Computed values

Crystal, Space group, System, Method, Remark, Result
the reaction Mo(PhEt)* + O* → Mo* + cyclo[C(CH2CH3)(O)CHCHCHCHCH]* on Mo(321), -, PhEt: ethylbenzene, harmonic transition-state theory on r2SCAN+rVV10//rev-vdW-DF2, "the same calculation in rev-vdW-DF2 missed its lab check on barriers; an adsorbate's ring lies on the surface, and has nearly left its metal; the saddle is only one stage's, and another may be higher; the barrier may be too low, as DFT didn't follow the whole path; DFT didn't follow the whole path", "log10 k_fwd (s⁻¹ per site, unit coverages) at 200 °C -15.5; log10 k_fwd (s⁻¹ per site, unit coverages) at 300 °C -10.5; log10 k_fwd (s⁻¹ per site, unit coverages) at 400 °C -7.1"
a free-standing (101) film of 6 cation layers cut from tetragonal (P42/nmc) ZrO2, -, "indexed on a 3.6 × 3.6 × 5.2 Å cell, with 2 H2O taken up on each face, doped with 1 Sr for Zr and 1 O vacancy per 45 Å² cell, dopants in the second cation layer", r2SCAN+rVV10, not checked against measurements; includes a lasting rearrangement of the host, mean effective coordination number (ECoN) of Sr 7.6; average bond length around strontium 2.495 Å; mean QTAIM charge of Sr 1.60 e; closest Sr-to-O-vacancy distance 1.79 Å; average change in host bond vectors far from the dopant sites 0.04 Å
"freestanding (11-20)-oriented film of wurtzite GaN (P63mc, 10 cation layers thick)", -, with 3 H2O taken up on each face per 29 Å² cell, one-shot HSE06 on r2SCAN+rVV10 orbitals and geometries, not checked against measurements; sensitive to the arrangement of H; the k-mesh can miss a band edge, "electron affinity E_vac − EC (bulk EC, avg. of both faces) 3.08 eV"
HfZrO4, Pc, "Ga on Hf's site next to a vacancy of O, polar orthorhombic phase, Hf and Zr in alternate (001) planes, charge -2, spin 1/2, on the O site with 2 Hf and 1 Zr at a mean 2.11 Å, about C1 symmetry, nucleus: O with 2 Hf at 2.11 to 2.25 Å and 2 Zr at 2.16 to 2.20 Å, 2.2 Å from the atom with the most spin", DD-PBE0 on HSE06 geometries, -, ¹⁷O A_iso -7.76 MHz; ¹⁷O dipolar hyperfine coupling T (A∥ = a_iso + 2T) -5.30 MHz; eQV_zz/h at the ¹⁷O nucleus 1.13 MHz; Voronoi atomic spin population ρ 0.065 electrons